Compound & Case & Functional & Remark & Result \\
\hline
fully strained (unrelaxed in-plane) epitaxial V layer on Ni(111) & - & r2SCAN+rVV10 & - & lower principal misfit strain (positive if stretched) (against its own bcc (110)) -17.6 %; higher principal misfit strain (positive if stretched) (against its own bcc (110)) 0.9 %; biaxial misfit strain (positive if stretched) (against fcc (111) at the same volume per atom) -7.5 % \\
Σ5 (110)/(7-10)[001] asymmetric tilt grain boundary in fcc Ir & - & r2SCAN meta-GGA & - & shortest Ir-Ir distance 2.42 Å \\
β-Si3N4(0001) with 6.0 F and 6.0 NH per nm², after adsorbing 4.0 HF per nm² & 1.50 nm² cell & r2SCAN+rVV10 & a rebuilt layer, which a real surface needn't reach; from a provisional projection & mean ICOHP of the intact back bonds to Si before the modification (lifted surface N bonded to 1 H of the added atoms) -8.79 eV; mean ICOHP of the intact back bonds to Si after the modification (lifted surface N bonded to 1 H of the added atoms) -9.45 eV \\
H₂SO₄ + Si(OH)(OSiH₃)₃ = Si(OH)(OSiH₃)₂(OS(O)₂(OH)) + SiH₃(OH) (aqueous, forward reaction) & 1 M undissociated species in pure water, implicit solvent only & ωB97M-V/C-PCM//B3LYP-D4 & checked against only a few measurements & Gibbs energy of reaction at 25 °C 21.4 kJ/mol \\
a-In–Ga–Zn–O with cation ratio In:Ga:Zn = 5:1:6 & In atom (bonded to 6 O; 3.15 Å from the defect) at interstitial H (charge +1; as a hydroxyl; nearest metals Zn at 2.3 Å, In at 2.4 Å, In at 2.5 Å, Zn at 2.6 Å and In at 3.0 Å) & r2SCAN meta-GGA & not checked against measurements; a learned potential made the glass; without the cell's charged background, about 0.2 eV higher per unit of positive charge; with the core hole its sign may differ & initial-state In 1s binding-energy shift (relative to its element's mean in the defect-free film) -0.19 eV; initial-state In 1s binding-energy shift (relative to the same atom without the defect) 0.12 eV \\
TiN(001)/a-Al₂O₃/TiN(001) stack with 5.2 extra O atoms per nm² & added O atom (bonded to 1 Al at 1.87 Å and 2 Ti at 1.88 to 2.10 Å; 2.1 Å into the amorphous Al2O3 from the electrode's outer plane) at interstitial O (2.1 Å into the amorphous Al2O3 from the electrode's outer plane) in a stack & PBEsol ΔSCF on r2SCAN geometries & atoms' shifts narrowly missed their lab check; one small model of the interface; the stack has a lower, rebuilt form; includes a wider rearrangement of the stack; atoms move off their sites; the shift's zero is unsure by a few tenths of an eV & core-level O 1s binding-energy shift (relative to the mean line 3 to 5.5 Å from the metal in the amorphous Al2O3 without the defect) 0.02 eV; initial-state part of the O 1s shift (relative to the mean line 3 to 5.5 Å from the metal in the amorphous Al2O3 without the defect) 1.22 eV; final-state (screening) part of the O 1s shift (relative to the mean line 3 to 5.5 Å from the metal in the amorphous Al2O3 without the defect) -1.20 eV \\
bare (100) face of TiN & reaction [CHO2]* + MoO2Cl2 → Cl* + [CHO2]MoO2Cl* at a full inhibitor layer of HCOOH (bound by HCOOH → CHO2* + ½ H2; 5.6 per nm²), less one molecule per cell,, at a gas pressure of 10 Pa, in a 1.78 nm² simulation cell & transition-state theory on optB88-vdW//r2SCAN+rVV10 & not checked against measurements; the product can fall back, so it assumes a further step that takes 1 s; with estimated vibrations & log10 of the net rate per site in s⁻¹, ignoring competing reactions (250 °C) -5.7; log10 of the net rate per site in s⁻¹, ignoring competing reactions (400 °C) -5.3; log10 of the net rate per site in s⁻¹, ignoring competing reactions (550 °C) -6.9 \\
5-layer stack of WSe2 in AbA BaB AcA CaC AcA stacking & bottom-up stacking notation, uppercase anions & optB86b-vdW & not checked against measurements & calculated band gap 1.06 eV \\
bare Co(0001) & reaction Ru(EtCp)2 → C14H17Ru* + H* (by C-H scission; Ru(EtCp)2 = bis(ethylcyclopentadienyl)ruthenium) at a full inhibitor layer of ethanol (bound by EtOH → C2H5O* + ½ H2; 5.4 per nm²), less one molecule per cell,, 1.47 nm² cell & r2SCAN+rVV10 & an unconfirmed saddle; the reference layer relaxed to a lower form & Bader charge of the reacting Co atom at the transition state 0.10 e; Bader charge of the reacting C atom at the transition state -0.17 e; Bader charge of the reacting H atom at the transition state -0.13 e \\
the reaction Al(CH3CH(CH2)CH3)(Cp)* → Al(Cp)* + CH3CH(CH2)CH3* on Al/Ir-terminated IrAl(110) & - & RPBE//rev-vdW-DF2 & no saddle, as the path falls straight to the products & energy of the proposed path's top above the adsorbed reactant 1.09 eV \\
Na–Ti pair (neutral atoms, isolated) & positive sign corresponds to δ+ on Ti, lowest electronic state obtained & scalar-relativistic r2SCAN & - & dipole moment (1.5 Å apart) -0.45 D; dipole moment (1.6 Å apart) -0.57 D; dipole moment (1.8 Å apart) -0.88 D; dipole moment (2 Å apart) -1.13 D; dipole moment (2.2 Å apart) -1.26 D; dipole moment (2.4 Å apart) -1.24 D \\
a-Al₂O₃ on a-InGaZn₄O₇ & O vacancy with 2 N in place of 2 O beside it (charge 0; 1.3 Å into the amorphous Al2O3 from the interface; nearest its centre are Al at 1.3 Å, N at 1.3 Å and N at 1.8 Å) in a stack & PBEsol on HSE06 geometries & atoms' shifts narrowly missed their lab check; one small model of the interface; includes a wider rearrangement of the stack; atoms move off their sites & initial-state Zn 2p binding-energy shift caused by the defect (one atom 3.3 Å from the defect's centre) 0.58 eV; initial-state Al 2p binding-energy shift caused by the defect (one atom 3.6 Å from the defect's centre) -0.59 eV; initial-state O 1s binding-energy shift caused by the defect (one atom 3.6 Å from the defect's centre) -0.79 eV; initial-state O 1s binding-energy shift caused by the defect (one atom 4.2 Å from the defect's centre) -0.51 eV; initial-state Al 2p binding-energy shift caused by the defect (one atom 4.3 Å from the defect's centre) -0.53 eV; initial-state O 1s binding-energy shift caused by the defect (one atom 4.5 Å from the defect's centre) -0.84 eV \\
GaN(10-10) surface with one NH₂ on every surface Ga atom and one H on every surface N atom & etch step *NH + HCl(g) → Cl (on 1 Ga) + *NH-H (HCl splitting its H-Cl bond), 0.99 nm² surface cell & r2SCAN+rVV10 & the saddle covers only a later part of the step; charges from the smooth valence density & total Bader charge of the atoms that came from the gas (at the transition state) -0.29 e \\
an N dangling bond (backed by three Ga) with added H near the interface of Si3N4 on the polar faces of Al0.25Ga0.75N & 1.0 Å into the Al0.25Ga0.75N from interface 2, the N face, (000-1), of Al0.25Ga0.75N against Si3N4 & HISS & one site in one model; a lower structure may be missing; not checked against measurements & binding energy (positive if bound) relative to a free H atom (charge 0 before and after) 4.82 eV; binding energy (positive if bound) relative to a free H atom (Fermi level at the VBM of Al0.25Ga0.75N) 4.82 eV; binding energy (positive if bound) relative to a free H atom (Fermi level at mid-gap of Al0.25Ga0.75N) 4.53 eV; binding energy (positive if bound) relative to a free H atom (Fermi level at the CBM of Al0.25Ga0.75N) 2.23 eV \\
the reaction CHNH2* → CHNH* + H* on Al-terminated RuAl(100) & - & RPBE//rev-vdW-DF2 & - & activation barrier from the adsorbed reactant 0.69 eV \\
reaction AlH(CH3)2* → Al(CH3)2* + H* on Al-terminated θ-CuAl2(001) precovered with 2.2 acac per nm² & 1.83 nm² cell, acac: acetylacetonate & RPBE//rev-vdW-DF2 & the surface itself rearranges; the layer has a lower arrangement that the search missed; counts from the reactant's rearranged layer & reverse activation barrier from the separately adsorbed products 0.03 eV \\